Calculated properties

CH₃NCHC(CH₂)OH adsorbed on Ni-terminated δ-Ni₂Si(100) (axes b < a < c); rev-vdW-DF2 (remark: this method missed its lab check on binding energies); harmonic free energy of adsorption at 10 Pa (200 °C) -0.66 eV; harmonic free energy of adsorption at 10 Pa (300 °C) -0.38 eV; harmonic free energy of adsorption at 10 Pa (400 °C) -0.10 eV
adsorbed O₂ on Ir(111); RPBE//rev-vdW-DF2 (remark: the same calculation in rev-vdW-DF2 missed its lab check on binding energies); harmonic free energy of adsorption at 10 Pa (200 °C) 0.36 eV; harmonic free energy of adsorption at 10 Pa (300 °C) 0.61 eV; harmonic free energy of adsorption at 10 Pa (400 °C) 0.86 eV
O₂(ads) on Al₃Sc(111) with Al/Sc termination; r2SCAN+rVV10//rev-vdW-DF2 (remark: the same calculation in rev-vdW-DF2 missed its lab check on binding energies; some starts fell apart, so it may be short-lived); harmonic free energy of adsorption at 10 Pa (200 °C) -2.44 eV; harmonic free energy of adsorption at 10 Pa (300 °C) -2.20 eV; harmonic free energy of adsorption at 10 Pa (400 °C) -1.96 eV
SiHI₃ adsorbate on Si-terminated RhSi(011) with the MnP structure (lattice axes b < a < c); optB88-vdW//rev-vdW-DF2 (remark: the same calculation in rev-vdW-DF2 missed its lab check on binding energies; some starts fell apart, so it may be short-lived); harmonic free energy of adsorption at 10 Pa (200 °C) 0.36 eV; harmonic free energy of adsorption at 10 Pa (300 °C) 0.62 eV; harmonic free energy of adsorption at 10 Pa (400 °C) 0.89 eV
AlHI2 adsorbed on Al-terminated γ-TiAl(110); rev-vdW-DF2 (remark: this method missed its lab check on binding energies); harmonic free energy of adsorption at 10 Pa (200 °C) -0.90 eV; harmonic free energy of adsorption at 10 Pa (300 °C) -0.63 eV; harmonic free energy of adsorption at 10 Pa (400 °C) -0.36 eV
Si(CH3)3(OH) adsorbed on Mo(110); rev-vdW-DF2 (remark: this method missed its lab check on binding energies); harmonic free energy of adsorption at 10 Pa (200 °C) 0.24 eV; harmonic free energy of adsorption at 10 Pa (300 °C) 0.49 eV; harmonic free energy of adsorption at 10 Pa (400 °C) 0.74 eV
Al(CH₃CH(CH₂)CH₃)2(Me-amd) on Al/Rh-terminated RhAl(110), Me-amd: N,N'-dimethylacetamidinate; rev-vdW-DF2 (remark: this method missed its lab check on binding energies); harmonic free energy of adsorption at 10 Pa (200 °C) -0.30 eV; harmonic free energy of adsorption at 10 Pa (300 °C) 0.07 eV; harmonic free energy of adsorption at 10 Pa (400 °C) 0.43 eV
adsorbed CH₃C(CH₂)CH₃ on Rh(111); optB88-vdW//rev-vdW-DF2 (remark: the same calculation in rev-vdW-DF2 missed its lab check on binding energies); harmonic free energy of adsorption at 10 Pa (200 °C) 0.02 eV; harmonic free energy of adsorption at 10 Pa (300 °C) 0.29 eV; harmonic free energy of adsorption at 10 Pa (400 °C) 0.55 eV
CH3NCH2 adsorbed on Si-terminated TaSi2(10-12); rev-vdW-DF2 (remark: this method missed its lab check on binding energies); harmonic free energy of adsorption at 10 Pa (200 °C) -0.52 eV; harmonic free energy of adsorption at 10 Pa (300 °C) -0.24 eV; harmonic free energy of adsorption at 10 Pa (400 °C) 0.04 eV
SiH3CH2CHCH2 adsorbed on Si-terminated CoSi2(111); rev-vdW-DF2 (remark: this method missed its lab check on binding energies); harmonic free energy of adsorption at 10 Pa (200 °C) 0.66 eV; harmonic free energy of adsorption at 10 Pa (300 °C) 0.94 eV; harmonic free energy of adsorption at 10 Pa (400 °C) 1.22 eV
HCl* on Si-terminated C54-TiSi₂(111); optB88-vdW//rev-vdW-DF2 (remark: the same calculation in rev-vdW-DF2 missed its lab check on binding energies); harmonic free energy of adsorption at 10 Pa (200 °C) 0.70 eV; harmonic free energy of adsorption at 10 Pa (300 °C) 0.89 eV; harmonic free energy of adsorption at 10 Pa (400 °C) 1.07 eV
AlH(N(CH3)2)2 adsorbed on Al-terminated Al3Ta(110); RPBE//rev-vdW-DF2 (remark: the same calculation in rev-vdW-DF2 missed its lab check on binding energies); harmonic free energy of adsorption at 10 Pa (200 °C) -0.14 eV; harmonic free energy of adsorption at 10 Pa (300 °C) 0.18 eV; harmonic free energy of adsorption at 10 Pa (400 °C) 0.49 eV